DFT results

According to HSE06 on r2SCAN geometries, an In atom (bonded to 5 O at 2.08 to 2.23 Å) in InGaZnO₄ (amorphous, low density, 5.24 g/cm³) (quenched sample no. 5, free of defects) (remark: such values missed their lab check, which had only other elements; a learned potential made the glass) has a quadrupole coupling constant C_Q of ¹¹⁵In of 165 MHz.